formula & symmetry & system & functional & remark & result \\
\hline
MoSeTe & #186 & - & PBE+D3(BJ) & - & directionally averaged hole effective mass (harmonic mean) 1.070 m₀; Hill shear modulus 41.30 GPa; E_VRH 98.53 GPa; elastic stiffness constant C11 159.2 GPa; elastic stiffness constant C12 34.68 GPa \\
Zn2Mg4S3Te3 & #8 & - & PBEsol & - & directionally averaged hole effective mass (harmonic mean) 0.394 m₀; Hill shear modulus 16.86 GPa; E_VRH 45.27 GPa; largest normal-mode wavenumber at the simulation cell's Brillouin-zone center 346.4 cm^-1; mixing energy relative to Mg2STe and Zn2STe in the P3m1 structure 7.449 meV/atom; ν (Hill average) 0.343 \\
Al3In2As5 & #160 & - & PBEsol & - & directionally averaged hole effective mass (harmonic mean) 0.133 m₀; Hill shear modulus 33.36 GPa; E_VRH 85.41 GPa; elastic stiffness constant C11 115.4 GPa; elastic stiffness constant C12 42.27 GPa \\
PtHfS2Se2 & #6 & two-dimensional structure, layer count 1 & GLLB-SC & - & directionally averaged hole effective mass (harmonic mean) 0.372 m₀ \\
hexagonal perovskite rubidium nickel trichloride & - & - & r²SCAN & doubtful & directionally averaged hole effective mass (harmonic mean) 1.439 m₀ \\
Mo3WTe2S6 & #6 & - & PW91 & - & directionally averaged hole effective mass (harmonic mean) 1.009 m₀ \\
Bi3Ca8SbO2 & #38 & - & r²SCAN & - & directionally averaged hole effective mass (harmonic mean) 0.242 m₀; mixing energy relative to Ca4Sb2O and Ca4Bi2O in the I4/mmm structure 0.170 meV/atom \\
AlInMgO4 & #160 & - & PBEsol & - & directionally averaged hole effective mass (harmonic mean) 2.551 m₀; Hill shear modulus 67.19 GPa; E_VRH 177.8 GPa; elastic stiffness constant C11 255.2 GPa; elastic stiffness constant C12 132.7 GPa \\
Li4Zn4As3P & P-43m & - & r²SCAN & - & directionally averaged hole effective mass (harmonic mean) 0.187 m₀; Hill shear modulus 49.30 GPa; E_VRH 117.4 GPa; largest normal-mode wavenumber at the simulation cell's Brillouin-zone center 389.5 cm^-1; mixing energy relative to LiZnAs and LiZnP in the F-43m structure 3.341 meV/atom; ν (Hill average) 0.190 \\
Hf3Sn3S6TeSe5 & #157 & - & PBE & - & directionally averaged hole effective mass (harmonic mean) 0.305 m₀ \\
ScGa2AlO6 & R3 & - & PBEsol & doubtful & directionally averaged hole effective mass (harmonic mean) 1.814 m₀ \\
Hf2ZrGeO8 & #25 & - & PBEsol & - & directionally averaged hole effective mass (harmonic mean) 3.007 m₀ \\